DFT results

Formula & Symmetry & System & Method & Remark & Mean outward shift of the defect site's first shell of neighbours [Å] & Largest shift of a host atom [Å] \\
\hline
trigonal Ca$_{3}$Ag$_{3}$As$_{2}$Sb & P31m & point defect Ag$_\text{As}^{0}$, 27 atoms per supercell & DFT-r2SCAN & - & 0.028 & 0.061 \\
Cs3RhF6 & R-3 & neutral Cs vacancy (site 1 of 2), 30-atom cell & DFT-r2SCAN & - & 0.005 & 0.620 \\
monoclinic ordered Mg$_{0.125}$Zn$_{0.875}$O & C2/m & point defect V$_\text{O}^{0}$ (site 2 of 4), 48 atoms per supercell & DFT-HSE06 & - & -0.052 & 0.189 \\
monoclinic tungsten titanium tin sulfide (WTi$_{2}$SnS$_{8}$) & C2/m & point defect Sn$_\text{Ti}^{0}$, 36 atoms per supercell & DFT-r2SCAN & - & 0.103 & 0.329 \\
tetragonal MnCu$_{4}$ZnAl$_{2}$ intermetallic & P4/mmm & point defect V$_\text{Cu}^{0}$, 32 atoms per supercell & DFT-PBEsol & - & -0.024 & 0.095 \\
tetragonal titanium tungsten platinum silicide (TiWPt$_{2}$Si$_{4}$) & P4/mmm & point defect Ti$_\text{Pt}^{0}$ (next to 2 Pt, 8 Si and 4 W), 32 atoms per supercell & DFT-r2SCAN & - & -0.019 & 0.282 \\
monoclinic ordered PtS$_{1.25}$Te$_{0.75}$ & Pm & point defect V$_\text{Pt}^{0}$ (site 1 of 4), 24 atoms per supercell & r²SCAN+rVV10 & - & -0.051 & 0.652 \\
PtPd2Ni5 & Pmm2 & neutral Ni vacancy (site 5 of 5), 32-atom cell & DFT-r2SCAN & - & -0.020 & 0.095 \\
monoclinic lead cadmium tin selenide (Pb$_{4}$Cd$_{3}$SnSe$_{8}$) & Pm & point defect V$_\text{Pb}^{0}$ (site 3 of 4), 32 atoms per supercell & DFT-r2SCAN & - & -0.047 & 0.538 \\
trigonal In$_{6}$N$_{5}$As & P3m1 & point defect V$_\text{N}^{0}$ (site 2 of 5), 36 atoms per supercell & DFT-r2SCAN & - & -0.087 & 0.191 \\
trigonal CsFeS$_{2}$O$_{8}$ & P-3 & point defect V$_\text{S}^{0}$, 36 atoms per supercell & DFT-HSE06 & not the ground state & -0.229 & 1.419 \\
monoclinic Rb$_{2}$Po$_{3}$ & Cc & point defect V$_\text{Po}^{0}$ (site 1 of 3), 30 atoms per supercell & DFT-PBEsol & - & -0.305 & 0.579 \\
monoclinic ordered Sc$_{0.5}$Al$_{0.5}$N & P2/m & point defect V$_\text{N}^{0}$ (site 3 of 4), 32 atoms per supercell & DFT-r2SCAN & - & 0.042 & 0.124 \\
orthorhombic titanium tantalum boride (TiTaB$_{3}$) & Cmcm & point defect V$_\text{Ta}^{0}$, 50 atoms per supercell & DFT-r2SCAN & - & -0.018 & 0.078 \\
Cd7S5Se2 & I-4m2 & neutral S vacancy (site 2 of 3), 28-atom cell & DFT-HSE06 & - & -0.210 & 0.788 \\
tetragonal ordered In$_{0.5}$Ga$_{0.25}$Al$_{0.25}$Sb & P-4m2 & point defect In$_\text{Ga}^{0}$, 32 atoms per supercell & DFT-r2SCAN & - & 0.124 & 0.126 \\
tetragonal sodium silver gallium sulfide (NaAgGa$_{2}$S$_{4}$) & I-4 & point defect V$_\text{Ga}^{0}$ (site 2 of 2), 32 atoms per supercell & DFT-r2SCAN & - & -0.102 & 0.441 \\
hexagonal CoNi$_{7}$ intermetallic & P-6m2 & point defect V$_\text{Ni}^{0}$ (site 2 of 3), 24 atoms per supercell & DFT-r2SCAN & - & -0.032 & 0.048 \\
tetragonal manganese silver indium selenide (MnAgIn$_{2}$Se$_{4}$) & I-42m & point defect V$_\text{In}^{0}$, 32 atoms per supercell & DFT-r2SCAN & - & -0.140 & 0.241 \\
monoclinic Mg$_{3}$RhZn$_{8}$ intermetallic & Cm & point defect V$_\text{Zn}^{0}$ (site 2 of 4), 36 atoms per supercell & DFT-r2SCAN & - & -0.072 & 0.093 \\
Al8PAs5Sb2 & Cm & neutral As vacancy (site 4 of 5), 32-atom cell & DFT-PBEsol & - & -0.250 & 0.602 \\
tetragonal Mg$_{4}$ScZn$_{5}$ intermetallic & P4/mmm & point defect V$_\text{Zn}^{0}$ (site 2 of 3), 40 atoms per supercell & DFT-r2SCAN & - & -0.077 & 0.221 \\
RhPt2Zn & Cmmm & neutral Zn vacancy, 32-atom cell & DFT-r2SCAN & - & -0.033 & 0.148 \\
Ti6NbMoC4 & R3m & neutral Ti vacancy (site 2 of 2), 24-atom cell & DFT-r2SCAN & - & 0.033 & 0.090 \\